Ag4RbSb2 (11-20) surface in R-3m; r²SCAN; surface energy σ: 0.5 J/m^2
face-centered cubic elemental silver; r²SCAN; shear modulus G: 29 GPa; Young modulus: 80 GPa; vs expt.: shear modulus 30 GPa (bulk), Young's modulus 82.7 GPa (293 K, isotropic aggregate)
CuMg7O16 in P-1; r²SCAN; shear modulus G: 74 GPa; Young modulus: 190 GPa
α-Zn2BaP2; HSE; calculated bandgap: 0.9 eV
KGdMo2O8 in Pbcn, (021) surface; r²SCAN; surface energy σ: 0.4 J/m^2
Bi3ScBa3 in Cmce, start: r²SCAN; GW (G0W0 from r2SCAN); calculated bandgap: 1.6 eV
Al4InSb5 in Imm2; DD-r2SCANH with spin-orbit coupling; calculated bandgap: 1.5 eV
NbTa7Y8Sr16O48 in I4/m; r²SCAN; net magnetic moment μ: 0.0 Bohr magnetons per atom
Co3Ge2Si in P1; r²SCAN; average volume per atom: 12 A^3/atom
β-FeP4 in C2/c, interstitial C; the study of a defect (r2SCAN, against HSE06's band edges); defect formation energy E_f (EF at midgap, most favorable chemical potentials): 4.10 eV; interstitial formation energy at mid-gap (elemental reference): 4.10 eV
AgNi6La12 in Im-3; r²SCAN; calculated bandgap: 0.0 eV
β′-ZnAu, neutral Zn vacancy defect (v_Zn); r²SCAN; total magnetic moment difference (cell with one vacancy minus perfect cell): 0.00 μB
Sc17RuMo3O36 in P1; HSE; calculated bandgap: 1.8 eV
monoclinic lithium metazirconate in C2/c; r²SCAN; average volume per atom: 10 A^3/atom
Hf3As (20-1) surface in C2/c; r²SCAN; surface energy σ: 2.0 J/m^2
YSb3Se6 in P21/m; r2SCAN+rVV10; crystallographic density Dx: 5.56 g/cc; energy relative to competing phases: 12 meV atom⁻¹; cohesive energy: 3.65 eV/atom